Simulation summary

[PBEsol] P2-type sodium cobalt oxide: mean atomic volume = 9 Å³ per atom